Compound; Symmetry; Case; Functional; Remark; Result
AlScZr2; P4mm, No. 99; -; DFT (PBEsol); -; "density of states within about 0.2 eV of the Fermi level 0.951 states/eV per atom; mean Fermi velocity 2.870 10⁵ m/s; shear modulus (Hill average) 36.59 GPa; Young's modulus (Hill average) 96.58 GPa; elastic constant C11 149.9 GPa; elastic constant C12 35.00 GPa"
Be2Mg2STe3; P-4m2, No. 115; -; DFT-LDA; -; mean electron effective mass 0.20 electron masses
L12 NbRu3; -; uniaxial strain ∥ [001]: -1%; PET-OMAD-S (machine-learned potential); without LO-TO splitting; highest zone-center phonon frequency 217 cm⁻¹
SrLaPd4As4; Cmmm, No. 65; -; DFT (PBEsol); -; volume 19 Å³ per atom
Pb3Se4; Pbam, No. 55; -; PET-MAD-S 1.6 (machine-learned potential); -; volume 31 Å³ per atom
KAgTiF6; P312; -; BLYP; -; bulk modulus 26 GPa
ordered TiTe0.75Se0.25; C2, No. 5; -; RPA@r2SCAN; -; formation energy -0.8 eV per atom
SrZn2Al2; I4/mmm, No. 139; cell parameters taken from LaZn2Al2; r2SCAN meta-GGA; -; "density of states within about 0.2 eV of the Fermi level 0.330 states/eV per atom; Drude plasma energy (mean over directions) 6.098 eV; Drude plasma energy (in the basal plane) 6.239 eV; Drude plasma energy (along c) 5.806 eV; resistivity times mean free path, ρλ (mean over directions) 12.85 10⁻¹⁶ Ω m²; resistivity times mean free path, ρλ (in the basal plane) 12.21 10⁻¹⁶ Ω m²"
NbW; Fd-3m, No. 227; -; DFT (PBEsol); -; bulk modulus 253 GPa
Cd3Zn4S6Se; R3m, No. 160; -; r2SCAN meta-GGA; -; "lattice constant a 3.973 Å; lattice constant c 68.89 Å; density 4.602 g/cm³; mean distance to the nearest neighbour 2.391 Å"
RaBaSe2; R-3m, No. 166; -; DFT (PBEsol); -; "shear modulus (Hill average) 21.41 GPa; Young's modulus (Hill average) 54.25 GPa; elastic constant C11 65.50 GPa; elastic constant C12 21.28 GPa; elastic constant C13 29.30 GPa"
TaVAl; Imma, No. 74; -; MACE-MPA-0 (machine-learned potential); -; "shear modulus (Hill average) 80.49 GPa; Young's modulus (Hill average) 206.7 GPa; Poisson's ratio (Hill average) 0.284; longitudinal speed of sound in a polycrystal 5.400 km/s; transverse speed of sound in a polycrystal 2.967 km/s; elastic Debye temperature 393.5 K"